compound, system, functional, remark, Li 1s XPS chemical shift vs. Li on the Hf site (q = -3) [eV], "Li 1s BE shift due to initial-state effects, relative to the Li-on-Hf defect at q = -3 [eV]", final-state screening term in ΔE_B(Li 1s) relative to Li_Hf(q = -3) [eV]
monoclinic HfO2, "defect pair of an Y-for-Hf substitution and interstitial Li, charge 0, atom: Li with 5 O at 1.82 to 2.15 Å and 3 Hf at 2.43 to 2.85 Å, part of the defect", r2SCAN ΔSCF, "such values missed their lab check, which had only other elements", 0.87, 1.60, -0.73